compound  symmetry  functional  remark  result
Sc3RhCu2  P-3m1  r²SCAN  -  average Bader volume of Sc 11.1 Å³; average Bader volume of Rh 26.4 Å³; average Bader volume of Cu 20.7 Å³
Ni3MnSe4  P-43m  r²SCAN  metallic, and in good metals electrons carry most of the heat  Pugh's ductility index (B/G) 1.94; longitudinal wave velocity 3.39 km/s; shear sound velocity 1.88 km/s; average elastic wave velocity vm 2.09 km/s; θD 232 K; minimum lattice contribution to the thermal conductivity 0.55 W m-1 K-1
Ag3GaAl  Cmcm  r²SCAN  -  imaginary part of the interband dielectric function at 0.5 eV 88; imaginary part of the interband dielectric function at 0.75 eV 67; imaginary part of the interband dielectric function at 1 eV 57; imaginary part of the interband dielectric function at 1.25 eV 41; imaginary part of the interband dielectric function at 1.5 eV 35; imaginary part of the interband dielectric function at 2 eV 19
AgPt4Te8  F-43m  r2SCAN+rVV10  -  bulk modulus B0 58 GPa
TbSeI  Pmmn  r2SCAN+rVV10  -  CBM effective mass 0.82 m_0
TlUBr5  C2/c  r2SCAN+U  -  energy offset ΔE to the next same-spin valence band 0.00 eV
CoNiSn6  C2/m  r²SCAN  -  ⟨q_Bader⟩(Co) -0.39 e; ⟨q_Bader⟩(Ni) -0.43 e; ⟨q_Bader⟩(Sn) 0.14 e
Mn2Al3  P4_132  r²SCAN  -  bulk modulus B0 84 GPa
Sc4Pt2In5  P2/m  r²SCAN  -  worst-axis resistivity scaling figure of merit ρ0 × λ 33.6 ×10⁻¹⁶ Ω m²
TaMo2  P-3m1  r²SCAN  -  reflectance at a wavelength of 450 nm 58 %; reflectance at a wavelength of 550 nm 56 %; reflectance at a wavelength of 633 nm 57 %; reflectance at a wavelength of 650 nm 58 %
Ag7ZnAl4  C2/m  r²SCAN  -  C11 154 GPa; C12 101 GPa; C13 71.9 GPa; C22 144 GPa; C23 74.2 GPa; C33 180 GPa
Cs2UCl2F4  C2/m  HSE06  -  theoretical Eg 3.8 eV